HfZrO<sub>4</sub> (space group #7), N incorporated on the O sublattice paired with Sr incorporated on the Hf sublattice, polar orthorhombic phase, Hf and Zr in alternate (001) planes, charge +1, on the O site with 2 Hf at 2.04 to 2.13 Å and 1 Zr at 2.17 Å, atom: N with 2 O at 1.46 to 1.47 Å, 1 Zr at 2.20 Å, 1 Sr at 2.41 Å and 1 Hf at 2.54 Å, part of the defect
functional: r²SCAN ΔSCF
remark: such values missed their lab check
N 1s binding energy minus that of nitrogen substituting for oxygen in charge state -1: 5.75 eV
initial-state contribution to the N 1s core-level shift relative to substitutional N on the O site in charge state -1: 5.12 eV
final-state contribution to the N 1s core-level shift relative to N on the O site in charge state -1: 0.63 eV

AlAs, O incorporated on the As sublattice paired with O incorporated on the As sublattice, q = +2
functional: r²SCAN
remark: such values missed their lab check; one k-point can split like atoms by about 0.3 eV
average change in arsenic 3d binding energy from its perfect-crystal value for 2 atoms 3.1 Å from the defect center (initial-state approximation): 0.45 eV
average change in arsenic 3d binding energy from its perfect-crystal value for 2 atoms 3.5 Å from the defect center (initial-state approximation): 0.69 eV
average change in arsenic 3d binding energy from its perfect-crystal value for 3 atoms 4.3 Å from the defect center (initial-state approximation): 0.52 eV

gas-phase addition W((CH3)3CN)2(N(CH3)2)2 + HCl → W((CH3)3CNH)((CH3)3CN)(N(CH3)2)2Cl
functional: ωB97X-D3(BJ)
activation entropy ΔS‡ at 298 K and 1 bar for the singlet pathway from isolated reactants: -157.3 J/(mol K)
zero-point energy correction to the activation enthalpy from separated reactants (singlet pathway): 2.1 kJ mol⁻¹

perovskite-type BaTiO<sub>3</sub> co-doped on the Ba sublattice with 1 Bi and 1 Na per 8 formula units, minimum-energy configuration among those sampled, fully optimized, Cm symmetry, a ≤ b ≤ c in pseudocubic notation
functional: r²SCAN+rVV10
remark: not checked against measurements; functionals give different space groups; includes local shifts around the defects
mean polar off-centring of titanium along the a axis: 0.009 Å
average b-axis polar displacement of titanium atoms: 0.009 Å
average polar displacement of Ti along c: 0.226 Å

As_Si substitutional defect at the metastable tetragonal MoSi<sub>2</sub>(110)∥α-quartz SiO<sub>2</sub>(0001) coincidence interface with O-terminated quartz, solute at the most open of the Si sites, 1.59 nm² of interface per solute, matching 9:7 surface unit cells, rotated 19°, SiO<sub>2</sub> at 4.4% and 4% strain
functional: r²SCAN
remark: not checked against measurements; an idealized interface, with no sites tried inside the SiO2; the partner has distorted; the clean interface may be only metastable; may not be fully relaxed; the host has moments that may be an artifact
solute binding energy relative to a substitutional site in bulk MoSi<sub>2</sub>, negative if bound: -0.98 eV

wet-chemical oxidation of the Si-C bond in a SiOCH low-k dielectric (Si(OSiH<sub>3</sub>)<sub>2</sub>(OH)-CH<sub>3</sub> cluster) by aqueous H<sub>2</sub>O<sub>2</sub>, with 3 extra water molecules treated explicitly, 1 mol L⁻¹ etchant, oxidation via a multistep mechanism
functional: ωB97M-V/SMD//B3LYP-D4
remark: this method missed its lab check; probably too high, as this functional overestimates saddles with a long O-O bond
overall free-energy barrier ΔG‡ (25 °C, largest climb from the reactants or any earlier minimum): 174.2 kJ mol⁻¹
log10 of the Eyring rate constant per bond (s⁻¹) at 25 °C and 1 M etchant: -17.7
log10 k<sub>Eyring</sub> (second order, per bond, k in L mol⁻¹ s⁻¹, dilute limit, 25 °C): -17.7

zincblende BN, C incorporated on the B sublattice paired with a missing B atom, charge 0, spin 1, about Cs symmetry, nucleus: B with 4 N at 1.52 to 1.59 Å, 1.52 Å from the atom with the most spin, mean of 2 alike
functional: PBEsol on HSE06 geometries
isotropic hyperfine parameter a for ¹¹B: -5.08 MHz
A<sub>dip</sub>(¹¹B) (A∥ = A<sub>iso</sub> + 2A_dip): 1.27 MHz
¹¹B quadrupolar coupling constant C<sub>Q</sub>: -0.50 MHz
atomic spin population (Voronoi partitioning): 0.003 electrons

4H-SiC, Au interstitial defect, 4H polytype, charge +2, spin 1/2, about Cs symmetry, nucleus: Au with 4 C at 2.04 to 2.38 Å and 1 Si at 2.31 Å, part of the defect, 2.1 Å from the atom with the most spin
functional: HSE
remark: transition-metal guests' couplings missed their lab check; rough, as it's sensitive to the k-mesh; the orbital term is left out, and may be large
smallest-magnitude principal value of the ¹⁹⁷Au hyperfine tensor: 18.8 MHz
A(¹⁹⁷Au) principal value (second largest in magnitude): -44.3 MHz
¹⁹⁷Au principal hyperfine coupling constant of largest magnitude: -52.2 MHz
core contribution to the ¹⁹⁷Au Fermi-contact term (A<sub>1c</sub>): -10.6 MHz

AlAs:Ge (F-43m, N_Ge = 6.8×10²⁰ cm⁻³, 3.12% of As sites), periodic neutral impurities, r2SCAN lattice of the undoped host, spin-orbit coupling neglected
functional: r²SCAN
remark: not checked against measurements
ε<sub>v</sub> − ε<sub>F</sub> for the undoped host with a jellium background at matched hole concentration: 0.143 eV

elementary step SiH(CH<sub>3</sub>)<sub>3</sub>* → Si(CH<sub>3</sub>)<sub>3</sub>* + H* on Br-covered Mo(110) with 5.3 preadsorbed Br atoms per nm², in-plane cell area 1.12 nm²
functional: RPBE//rev-vdW-DF2
remark: the layer rearranges into a higher form than its reference, and a lower one may exist; the clean surface's value is doubtful; it binds differently on the clean surface
E<sub>TS</sub>(covered) − E<sub>TS</sub>(clean), both relative to the gas phase: 0.43 eV

Hf diffusion along the Σ5(210)[001] STGB in fcc Ir
functional: r²SCAN
remark: this method missed its lab check
relative energy of substitutional Hf, referenced to the most stable Hf state there: 0.00 eV
excess energy of the Hf_Ir–V_Ir defect complex over the most favorable Hf state there: 0.59 eV
E(Hf interstitial or interstitialcy) − E(most stable Hf state there): 1.75 eV

surface reaction SiH<sub>2</sub>Cl<sub>2</sub>* → SiH<sub>2</sub>Cl* + Cl* over MnP-structured RhSi(011), Si-terminated, axes b < a < c, with a preadsorbed F density of 10.1 per nm², in-plane cell area 1.58 nm²
functional: harmonic transition-state theory on rev-vdW-DF2
remark: this method missed its lab check on clean surfaces' barriers; the layer has a lower arrangement that the search missed; the surface itself rearranges; counts from the reactant's rearranged layer; the top may be too high, as its layer is in a higher form than the reactant's; may include a further rebuilding of the surface; any barrier to entering the layer is left out; only an estimate, as no saddle converged
base-10 logarithm of the reaction probability per incident gas molecule at 300 °C, if not blocked by the layer: -3.7

oxygen vacancy in 1:1:2 amorphous In-Ga-Zn oxide (In:Ga:Zn cation ratio), 162-atom model no. 4
functional: DD-PBE0 + transition-state theory with r²SCAN prefactors
remark: a learned potential made the glass; not checked against measurements; corrected for the glass's own relaxation
common logarithm of the defect's diffusion coefficient in cm² s⁻¹, charge state +2, 100 °C: -18.0
common logarithm of the defect's diffusion coefficient in cm² s⁻¹, charge state +2, 200 °C: -14.7
common logarithm of the defect's diffusion coefficient in cm² s⁻¹, charge state +2, 300 °C: -12.5
common logarithm of the defect's diffusion coefficient in cm² s⁻¹, charge state +2, 400 °C: -10.9

Cu substituting for Sc at the coincidence interface of Al3Sc(111) with N-terminated WC-type TaN(0001), one solute atom per 0.87 nm², matched at 1:4 surface cells, rotated by 0°, TaN strained by -1.6% and -1.6%
functional: RPBE
remark: not checked against measurements; an idealized interface, with no sites tried inside the TaN
solute segregation energy to the energetically preferred site from a substitutional site in bulk Al<sub>3</sub>Sc (negative if bound): -0.37 eV

OH-terminated amorphous SiO<sub>2</sub> (4.1 OH nm⁻²), surface O atom (bonded to Si, and to Zn of the adsorbate; 0.5 Å below the adsorbate-free surface's top heavy atom; one of 2 alike) beside the adsorbed product of the step O-H* + O-ZnMe* → (O)2Zn* + CH4 (earlier: ZnMe2 binds at O-H and loses Me as CH4), surface coverage 0.69 nm⁻²
functional: r²SCAN ΔSCF on r²SCAN+rVV10 geometries
remark: its lab check passed, but had no case like this; one small patch, and a learned potential made the glass; the surface is metastable, as it has a lower form; the product may have lower forms
O 1s binding energy (referenced to the vacuum level of the adsorbate-free surface, calibrated to one measured line): 536.86 eV
O 1s binding energy shift relative to the substrate peak: -1.34 eV
initial-state component of the O 1s binding energy shift with respect to the substrate line: -1.09 eV
screening component of the substrate-referenced oxygen 1s binding-energy shift: -0.25 eV

monoclinic HfO2 (space group P21/c), Ag on Hf's site, charge 0, spin 1/2, about C1 symmetry
functional: HSE
net spin magnetization summed over all Ag sites: 0.00 electrons
net spin magnetization summed over all Hf sites: -0.03 electrons
net spin magnetization summed over all O sites: 1.03 electrons

aqueous-phase substitution reaction [Au(C<sub>3</sub>H<sub>4</sub>N<sub>2</sub>)(H<sub>2</sub>O)]⁺ + C<sub>3</sub>H<sub>4</sub>N<sub>2</sub> → [Au(C<sub>3</sub>H<sub>4</sub>N<sub>2</sub>)<sub>2</sub>]⁺ + H<sub>2</sub>O, ligand, in any protonation state: pyrazole
functional: ωB97M-V/SMD//B3LYP-D4 with 12 explicit outer waters plus a DLPNO-CCSD(T) correction found without them
remark: the same calculation in ωB97M-V/SMD missed its lab check; the method's mean absolute error on like measurements is 2.3 log units
common logarithm of the equilibrium binding constant at 25 °C: 9.9

a-Ga-Zn-O (cation ratio Ga:Zn = 5:1), O atom (neighbours Ga at 1.86 Å (which has 4 O), Ga at 1.91 Å (4 O), Ga at 2.06 Å (5 O); 1.6 Å from the defect) at an O vacancy (charge +2; the missing O was bonded to 2 Ga and 1 Zn; nearest metals Ga at 2.0 Å, Ga at 2.1 Å, Zn at 2.5 Å, Ga at 3.6 Å and Zn at 3.7 Å)
functional: LAK ΔSCF on r²SCAN geometries
remark: not checked against measurements; a learned potential made the glass; without the cell's charged background, about 0.2 eV higher per unit of positive charge
ΔBE(O 1s) relative to the O mean in the defect-free film: 0.78 eV

amorphous In-Zn oxide (In:Zn = 2:1), Zn atom (bonded to 4 O; 3.16 Å from the defect) at interstitial H (charge -1; as H on metal; nearest metals In at 1.9 Å, In at 2.0 Å, Zn at 2.9 Å, In at 3.1 Å and In at 3.1 Å)
functional: r²SCAN
remark: not checked against measurements; a learned potential made the glass; usually not the lowest form at this charge; without the cell's charged background, about 0.2 eV higher per unit of positive charge; with the core hole its sign may differ
initial-state chemical shift of the Zn 1s binding energy from its mean in the defect-free film: -0.07 eV
initial-state chemical shift of the Zn 1s XPS binding energy from the same atom's defect-free value: -0.19 eV

glassy Hf<sub>2</sub>Si<sub>2</sub>O<sub>5</sub>N<sub>2</sub>, reaction Si-O + NH3 → Si-NH2 + H-O of one molecule with one Si-O bond, representative site, bond length 1.65 Å, first shell of attacked Si: 2 O + 2 N, first shell of leaving O: 1 Si + 2 Hf at 85° and 133° to the bond
functional: r²SCAN+rVV10
remark: not checked against measurements; a learned potential made the glass; other bonds change too; the search is unsure in glasses with a metal; includes a lasting rearrangement of the glass
relative energy ΔE of the reactant complex (free gas + empty glass = 0): 0.92 eV

the gas-phase protolysis MoClF5 + HCl → MoCl2F4 + HF
functional: transition-state theory with Eckart tunneling on ωB97M-V//ωB97X-D3(BJ)
remark: this method missed its lab check on rates
log₁₀ reaction probability per collision (100 °C, high-pressure limit): -16.9
log₁₀ reaction probability per collision (200 °C, high-pressure limit): -14.2
log₁₀ reaction probability per collision (300 °C, high-pressure limit): -12.4
log₁₀ reaction probability per collision (400 °C, high-pressure limit): -11.2

P63mc phase of AlN incorporating 1.3×10²¹ Sn atoms per cm³ in place of 2.78% of its Al atoms, periodic neutral impurities, r2SCAN lattice of the undoped host, spin-orbit coupling neglected
functional: r²SCAN
remark: not checked against measurements
calculated VBM-referenced mean energy of the in-gap impurity band (IB) for minority spin: 4.50 eV
calculated lower edge of the minority-spin impurity band in the gap relative to the VBM: 4.20 eV
calculated top of the minority-spin in-gap impurity band relative to the VBM: 4.62 eV
percentage occupancy of the spin-down (minority) impurity band in the gap: 0.0 %
Sn character of the minority-spin in-gap impurity band: 29 %
weight of the minority-spin in-gap impurity band on the neighbors of Sn: 50 %

sinoite (Si<sub>2</sub>N<sub>2</sub>O), F incorporated on the O sublattice paired with F incorporated on the O sublattice, charge -1, spin 1/2, about Cs symmetry, nucleus: F with 2 Si at 1.89 to 1.92 Å, part of the defect, 1.89 Å from the atom with the most spin
functional: DD-PBE0 on HSE06 geometries
remark: this charge is never the stable one
isotropic part of the fluorine-19 hyperfine coupling: 466 MHz
¹⁹F axial hyperfine parameter (A∥ − a<sub>iso</sub>)/2: 156 MHz
atomic spin population (Voronoi partitioning): 0.091 electrons

a-In-Ga-O (cation ratio In:Ga = 1:5), Ga atom (bonded to 4 O; 3.49 Å from the defect) at interstitial H (charge -1; as a hydroxyl; nearest metals Ga at 2.4 Å, In at 2.6 Å, Ga at 2.6 Å, Ga at 2.9 Å and In at 3.2 Å)
functional: LAK on r²SCAN geometries
remark: such values missed their lab check; a learned potential made the glass; metals trap two of the electrons, and in HSE06 such forms are almost never as stable as charge +1; includes a lasting rearrangement of the glass; the sign means little, as η is near 1
C_Q(⁷¹Ga): 11.9 MHz